* Ta3Sb5O15 in Pnc2, (100) surface: r2SCAN+rVV10 (remark: a learned potential puts a cut that couldn't be used 0.09 J/m² lower; the crystal distorts in a learned potential) electron affinity (semilocal DFT) 2.58 eV, ionization potential (semilocal DFT) 4.85 eV
* α-cristobalite silicon dioxide: DFT (r2SCAN) magnetization M 0.00 μB/atom
* Ag7CuCr8Zr8S32 in Fmm2, #42: DFT (r2SCAN) compression modulus 80 GPa
* Al7V24SbO72 in P-1, #2: DFT (r2SCAN) atomic volume 14.8 Å³/atom
* BiTeSe in C2/m: DFT (r2SCAN) formation energy from the elements -0.28 eV atom⁻¹
* CaGa4O7 in C2/c: r2SCAN+rVV10 modulus of rigidity 35 GPa, modulus of elasticity in tension 95 GPa
* GaTiTaO6 in P4_2nm, #102: r2SCAN+rVV10 atomic volume 10.6 Å³/atom
* Zr8O3N2 in R-3m, #166: DFT (r2SCAN) mass per unit volume 6.98 g/cm^3, energy above the convex hull of competing phases 160 meV atom⁻¹, crystal binding energy relative to isolated atoms 6.72 eV atom⁻¹, density of states at the Fermi energy 0.43 per eV per atom